Computed values

r²SCAN run on cubic Sc₂O₃ (space group No. 206), F_O–F_O center, charge -2 (remark: such values missed their lab check, which had only other elements) finished: initial-state Sc 2p binding-energy shift from the perfect crystal (one atom 1.7 Å from the defect's centre) = -1.48 eV, initial-state Sc 2p binding-energy shift from the perfect crystal (one atom 2.4 Å from the defect's centre) = -0.11 eV, initial-state Sc 2p binding-energy shift from the perfect crystal (one atom 2.6 Å from the defect's centre) = -0.91 eV, initial-state Sc 2p binding-energy shift from the perfect crystal (one atom 2.9 Å from the defect's centre) = -0.03 eV, initial-state Sc 2p binding-energy shift from the perfect crystal (one atom 3.1 Å from the defect's centre) = -0.92 eV, initial-state Sc 2p binding-energy shift from the perfect crystal (one atom 3.6 Å from the defect's centre) = -0.24 eV